Computed values

rev-vdW-DF2//r2SCAN+rVV10 predicts that Mo(CO)6 adsorbed on fluorinated rutile SnO2(110), with 4.7 terminal F and 4.7 bridging F per nm² (coverage 0.78 per nm², intact) (remark: not checked against measurements; the gap nearly closes, so it's sensitive to the cell and method; depends on the slab's thickness) has an energy of adsorption, negative when adsorption is favorable of -0.73 eV.